DFT results

According to RPBE, PbNi3SnS2 in R-3m (+2.4% biaxial strain in the (0001) plane) has a density of states within about 0.2 eV of the Fermi level of 0.489 states/eV per atom, an energy relative to the unstrained cell of 4.697 meV/atom and a mean in-plane stress, positive in tension of 1.762 GPa.